DFT results

gas-phase reaction Ge(dmae)2 → Ge(dmae) + dmae, dmae: 2-dimethylaminoethoxo by ωB97M(2)//PBE0-D3(BJ) (remark: not checked against measurements) -> bond dissociation enthalpy at 298 K 407.7 kJ/mol
a-Si3N4 with an areal density of 4.3 per nm² for NH2 and 4.3 per nm² for NH, tetrakis(dimethylamido)titanium adsorbed on a full inhibitor layer of acetylacetone (enol) (bound by Hacac + NH2* → C5H7O2* + NH3; 3.4 per nm²), less one molecule per cell,, 1.16 nm² cell by HSE06-D3(BJ)//r2SCAN+rVV10 (remark: not checked against measurements; one patch of a glass that a learned potential made; the slab has a lower form) -> ΔE_ads for the molecularly adsorbed state (negative = stable) -0.49 eV
OH-terminated amorphous HfO2 (6.7 OH nm⁻²), reaction Si(nBu)(OH)3 → C4H11O3Si* + H* (by O-H scission; Si(nBu)(OH)3 = butyltrihydroxysilane), 1.19 nm² cell by r2SCAN+rVV10 (remark: one patch of a glass that a learned potential made; other bonds change too) -> H–O separation at the saddle point for the bond that forms 1.18 angstrom, O–Hf separation at the saddle point for the bond that forms 2.40 angstrom, dTS(O–H) of the bond cleaved in the reaction 1.23 angstrom, lower limit of the transition-state imaginary frequency 259 1/cm
dissociative ionization of gaseous Pt(PF3)4 to Pt(PF3)3⁺ + PF3 + 2e⁻ by electron impact by r2SCAN-D4//ωB97X-D3(BJ) (remark: not checked against measurements) -> thermodynamic threshold energy at 0 K 9.68 eV
electron-attachment-induced fragmentation of vapor-phase SiF2ClI into SiF2I⁻ and neutral Cl by PBE0-D3(BJ)//ωB97X-D3(BJ) (remark: not checked against measurements) -> thermodynamic threshold energy at 0 K 1.90 eV
clean (0001) surface of ruthenium, reaction [C2H3O2]* + Hf(NMe2)4 → NMe2* + [C2H3O2]Hf(NMe2)3* (Hf(NMe2)4 = tetrakis(dimethylamido)hafnium) at a full inhibitor layer of acetic acid (bound by AcOH → C2H3O2* + ½ H2; 7.6 per nm²), less one molecule per cell,, 1.57 nm² cell, gas at 10 Pa by transition-state theory on r2SCAN+rVV10 (remark: not checked against measurements; a product has no bond to the surface, and might desorb; with estimated vibrations) -> common logarithm of the net per-site reaction rate in s⁻¹ at 150 °C, competition from other reactions ignored -21.2, common logarithm of the net per-site reaction rate in s⁻¹ at 250 °C, competition from other reactions ignored -18.4, common logarithm of the net per-site reaction rate in s⁻¹ at 350 °C, competition from other reactions ignored -16.5
the gas-phase dissociation C6H5Cl⁻ (much stretched) → C6H4Cl⁻ (SMILES Clc1[c]cccc1) + H, parent molecule: chlorobenzene by ωB97M-V//ωB97X-D3(BJ) (remark: not checked against measurements; the ion is at best metastable) -> reaction energy for dissociation at 0 K 2.77 eV
NH3 adsorbed on the clean GaN(10-10) surface, coverage 1.01 per nm², intact by r2SCAN+rVV10 -> shortest N_ads–Ga_surf bond distance 2.05 angstrom, r_min(H···N), hydrogen bond N–H···N with adsorbate as H donor 1.88 angstrom, largest-magnitude change in N-H bond length on adsorption (signed) 0.037 angstrom
substitutional Ir at a site 2.1 Å below the Mo(110) surface by r2SCAN+rVV10 on rescaled rev-vdW-DF2 geometries (remark: the same calculation in rev-vdW-DF2 missed its lab check on pure metals) -> Ir-for-Mo substitution energy vs. solid iridium and molybdenum 0.37 eV, segregation energy relative to the equivalent site 4.4 Å below the surface (negative if this site is favored) 0.06 eV
rhombohedral InGaZnO4 (R3m) with W substituting for 25% of the In (3.1×10²¹ dopants per cm³), crystal with Ga and Zn in separate layers, periodic array of neutral dopants, at the undoped r2SCAN lattice, no spin-orbit coupling by LAK on r2SCAN geometries (remark: the same calculation in HSE06 missed its lab check; dopant states pin the Fermi level, so the carrier count is an estimate) -> calculated doped-minus-undoped band gap difference using the host-like band edges 0.119 eV
dissociation of an isolated HfF3 molecule into HfF2 and F⁻ upon capture of a free electron by CCSD(T)//ωB97X-D3(BJ) (remark: not checked against measurements; the spin-orbit correction may lower a closed shell slightly too much) -> thermodynamic threshold energy at 0 K 3.20 eV
zinc-blende GaSb [F-43m], Te on Sb's site, charge +1, no free-carrier scattering, 1e20 defects/cm³ by HSE06 (partly with r2SCAN force constants) + T-matrix and Boltzmann transport (remark: the same calculation in r2SCAN missed its lab check on dopants that give free carriers) -> κL (300 K, defect mass perturbation only) 40.7 W/m-K
adsorbed CH3CH2CHC on Al-terminated θ-CuAl2(001) by rev-vdW-DF2 (remark: this method missed its lab check) -> formation energy relative to CH4(g) and H2(g) 3.32 eV
the gas-phase dissociative ionization e⁻ + GeHFCl2 → GeHFCl⁺ + Cl + 2 e⁻ by B2GP-PLYP-D3(BJ)//ωB97X-D3(BJ) (remark: not checked against measurements) -> thermodynamic threshold energy at 0 K 12.50 eV
amorphous indium gallium zinc oxide (In:Ga:Zn = 4:2:3 in atomic ratio) with interstitial oxygen by HISS (remark: a learned potential made the glass; not checked against measurements, and a related check on crystals missed) -> transition energy E(0/-2), standard deviation over sites 0.34 eV, intersite standard deviation of the height of the (0/-2) level above the top of the valence band 0.32 eV
interstitial O in amorphous InGaZnO4 (cooling rate of 3 × 10¹² K/s), at a site where it rests at charge 0 as a peroxide ion, with O bonded to Ga at 1.98 Å, In at 2.39 Å, In at 2.48 Å, and O bonded to Zn at 2.09 Å, Zn at 2.12 Å, Ga at 2.13 Å, Fermi level at the conduction band minimum, against ½O2 by HSE06 (remark: a learned potential made the glass; not checked against measurements, and a related check on crystals missed; a single hole may be bound too weakly; one site in one model) -> ΔEf (charge -1) 0.60 eV
C2H6 precursor or reactant on an unpassivated monoclinic ZrO2(-111) surface, coverage 0.75 per nm², intact by HSE06-D3//r2SCAN+rVV10 -> adsorption energy (negative if bound) -0.45 eV
C2H2 adsorbed on hydroxylated α-Al2O3(0001), with 15.3 bridging OH per nm², coverage 0.73 per nm², intact by r2SCAN+rVV10 -> change in vacuum level on adsorption 0.02 eV
SnEt4 adsorbed on α-cristobalite SiO2(101) with 4.9 single silanols per nm², coverage 0.61 per nm², intact by r2SCAN+rVV10 -> shortest nonbonded C···H distance between adsorbate C and surface H 2.39 angstrom
zinc-blende InAs [F-43m], B on As's site, charge -2, no free-carrier scattering by PBEsol (partly with r2SCAN force constants) + T-matrix and Boltzmann transport (remark: the same calculation in r2SCAN missed its lab check on dopants that give free carriers; the defect's scattering is probably a little low; the host's gap nearly or wholly closes in this functional) -> defect concentration for a 10% reduction in lattice thermal conductivity at room temperature 2.5e+19 per cm³, defect concentration for a 50% reduction in lattice thermal conductivity at room temperature 4.5e+20 per cm³
anatase TiO2 with 1 Be for Ti and 2 interstitial H in 8 formula units, lowest arrangement found, stress-free, space group P1 by r2SCAN+rVV10 (remark: not checked against measurements) -> calculated energy gap 2.74 eV
amorphous indium zinc oxide with an atomic In:Zn ratio of 1:1, O atom (neighbours In at 2.11 Å (which has 5 O), In at 2.30 Å (6 O), In at 2.31 Å (6 O), Zn at 2.45 Å (5 O)), defect-free, quenched sample 2, 1 eV broadening, energy scale calibrated to ZnO's measured peak by r2SCAN with a full core hole (remark: such values missed their lab check; a learned potential made the glass) -> oxygen K-edge XAS onset (0.25 Mb cross-section threshold) 530.75 eV, centre of gravity of the oxygen K-edge X-ray absorption spectrum over 528–548 eV 537.58 eV, X-ray absorption peak energy Ep (O K edge, 1st of 2 peaks) 533.2 eV, energy of the 2nd of 2 maxima in the oxygen K-edge X-ray absorption spectrum 537.3 eV
gaseous InCl2(NiPr2)⁺, doublet, cation of: dichloro(diisopropylamido)indium by ωB97X-D3(BJ) -> zero-point energy 5.363 eV
P21/c monoclinic phase of ZrO2 with Sc dopants at 6.25% of cation sites and charge-neutralizing O vacancies at 1.56% of sites, clamped to the polar phase's (001) plane at +2% biaxial strain, in its own lowest orientation, one quasi-random Zr30Sc2O63 cell by LDA (remark: not checked against measurements) -> direction-averaged clamped-strain static permittivity 18.9, static out-of-plane κ at fixed strain, long and twofold axes in the film plane 21.2, average high-frequency dielectric constant ε∞ 5.22, lowest principal static dielectric constant at constant strain 16.3, intermediate principal static dielectric constant (strain-clamped) 19.3, largest principal static dielectric constant at fixed strain 21.2